A neutral Ge interstitial in Sn4GeSeTe4 in Cm (30-atom cell, from the pure elements) was studied in LAK (remark: doubtful: it includes the strain energy of another functional's geometry), where its formation enthalpy equals 3.16 eV.
A neutral C interstitial in Zr3CN in R-3 (30-atom cell, from the pure elements) was studied in DFT (LDA) (remark: doubtful: it includes the strain energy of another functional's geometry), where its formation enthalpy equals -1.58 eV.
Within PET-OMat-S+D3(BJ) (machine-learned potential), a neutral missing O atom in magnesium monoxide (MgO) (Mg-rich limit, 54-atom supercell) is found to have a formation enthalpy of 1.67 eV.
Within DFT (LDA), a neutral Ni vacancy in Ni3RuSi8 in Pm-3m (24-atom cell, from the pure elements) (remark: doubtful: it includes the strain energy of another functional's geometry) is found to have a formation enthalpy of 2.57 eV.
A neutral Ir interstitial in hcp Ir in P63/mmc (36-atom cell, from the pure elements) was studied in DFT-PBE, where its formation enthalpy equals 9.33 eV.
Within GFN1-xTB (tight binding), a neutral Sn vacancy in α-Sn in Fd-3m (32-atom cell, from the pure elements) is found to have a formation enthalpy of 1.35 eV. Experimentally, Sn (I41/amd) has a vacancy formation energy of 0.5 eV (polycrystal, cast sample, positron annihilation).
Within DFT-PBEsol, a neutral missing Si atom in SrSiN₂ in P2₁/c (32-atom supercell, elemental reference states) is found to have a formation enthalpy of 10.15 eV.
Within DFT-r2SCAN, a neutral missing Zn atom (site 2 of 4) in MgZn₂O₃ in P3m1 (36-atom supercell, elemental reference states) is found to have a formation enthalpy of 6.18 eV.
A neutral O interstitial in δ-tungsten mononitride in P6̄m2 (W-rich limit, 36-atom supercell) was studied in DFT-PBEsol, where its formation enthalpy equals 3.49 eV.
A neutral Cl antisite on the Br site in a sheet of Ti₂N₂ClBr (24-atom supercell, elemental reference states) was studied in DFT-PBEsol, where its formation enthalpy equals -0.40 eV.
Within PET-OMat-S (machine-learned potential), a neutral missing Cd atom (site 3 of 8) in Cd₈Se₇Te in P1 (32-atom supercell, elemental reference states) is found to have a formation enthalpy of 2.77 eV.
Within WC, a neutral missing Se atom in TlAlSSe in R3m (28-atom supercell, elemental reference states) (remark: doubtful: it includes the strain energy of another functional's geometry) is found to have a formation enthalpy of 1.82 eV.
Within DFT-r2SCAN, a neutral Ta antisite on the Hf site in HfTa₂C₃ in I4/mmm (30-atom supercell, elemental reference states) is found to have a formation enthalpy of 0.87 eV.
A neutral Ga antisite on the As site (next to 4 In) in InGaAs₂ in P3m1 (32-atom supercell, elemental reference states) was studied in DFT (LDA) (remark: doubtful: it includes the strain energy of another functional's geometry), where its formation enthalpy equals 1.32 eV.
Within DFT-PBE, a neutral H interstitial in HfTiN₂ in P4/mmm (32-atom supercell, elemental reference states) is found to have a formation enthalpy of 1.84 eV.
A neutral missing Ta atom in TaTeF₂ in P4/mmm (32-atom supercell, elemental reference states) was studied in DFT-r2SCAN (remark: doubtful: it includes the strain energy of another functional's geometry), where its formation enthalpy equals -0.89 eV.
Within PET-OMat-S (machine-learned potential), a neutral V-on-Si antisite (next to 2 Nb, 5 Si and 3 V) in Nb2VSi6 in C222 (36-atom cell, from the pure elements) is found to have a formation enthalpy of 1.17 eV.
A neutral missing S atom (site 2 of 3) in Sn₄S₅Se₃ in Cm (24-atom supercell, elemental reference states) was studied in SevenNet-0+D3(BJ) (machine-learned potential), where its formation enthalpy equals 1.48 eV.
Within DFT-PBE, a neutral O interstitial in GeSi₅N₈ in Pm (28-atom supercell, elemental reference states) is found to have a formation enthalpy of 1.53 eV.
Within vdW-DF-cx, a neutral Co antisite on the Ti site in Ti₃Co₃Ge₂Si in P3 (27-atom supercell, elemental reference states) (remark: doubtful: it includes the strain energy of another functional's geometry) is found to have a formation enthalpy of 1.60 eV.
Within PET-OMat-S+D3(BJ) (machine-learned potential), a neutral missing La atom in LaYAl₂O₆ in R32 (40-atom supercell, elemental reference states) is found to have a formation enthalpy of 12.99 eV.
A neutral In vacancy in InGa2AlO6 in R3 (40-atom cell, from the pure elements) was studied in DFT-r2SCAN, where its formation enthalpy equals 8.41 eV.
A neutral missing S atom (site 5 of 6) in W₂MoS₆ in Cm (36-atom supercell, elemental reference states) was studied in r2SCAN+rVV10 (remark: doubtful: it includes the strain energy of another functional's geometry), where its formation enthalpy equals 3.61 eV.
A neutral missing N atom (next to 3 Al and 1 Ga) in InGaAl₂N₄ in Pm (32-atom supercell, elemental reference states) was studied in DFT-r2SCAN, where its formation enthalpy equals 5.86 eV.
A neutral missing Sn atom in Ba₂ZrSnO₆ in P4/mmm (40-atom supercell, elemental reference states) was studied in PET-OMat-S (machine-learned potential), where its formation enthalpy equals 10.66 eV.
A neutral Sb antisite on the Te site in SbTe₂ in P3̄m1 (Te-rich limit, 27-atom supercell) was studied in WC (remark: doubtful: it includes the strain energy of another functional's geometry), where its formation enthalpy equals 0.38 eV.
A neutral Zr-on-Ti antisite in ZrTiO4 in Pnc2 (24-atom cell, from the pure elements) was studied in PET-OMat-S (machine-learned potential), where its formation enthalpy equals -1.05 eV.
Within DFT-r2SCAN, a neutral Sn vacancy (next to 3 Ge and 1 Si) in Sn3Ge5Si4 in P3m1 (36-atom cell, from the pure elements) is found to have a formation enthalpy of 0.85 eV.
A neutral H interstitial in orthorhombic potassium metaniobate (30-atom supercell, elemental reference states) was studied in SevenNet-l3i5 (machine-learned potential), where its formation enthalpy equals 0.36 eV.
Within DFT-PBEsol, a neutral Sn-on-Zn antisite in ZnSnCTe in R3m (28-atom cell, from the pure elements) is found to have a formation enthalpy of 1.93 eV.
A neutral missing S atom (site 1 of 4) in TaMoS₄ in P3̄m1 (36-atom supercell, elemental reference states) was studied in PET-MAD-S 1.6 (machine-learned potential) (remark: doubtful: it includes the strain energy of another functional's geometry), where its formation enthalpy equals 3.33 eV.
A neutral missing In atom in InGaS₂ in P6̄m2 (32-atom supercell, elemental reference states) was studied in r2SCAN+D3(BJ) (remark: doubtful), where its formation enthalpy equals 3.37 eV.